{"formula": "alpha-Rh2O3", "case": "wavelength: 320", "xc": "HSE06 hybrid DFT", "refractive index at 320 nm on HSE06's bands": 3.31, "birefringence at 320 nm on HSE06's bands": 0.139}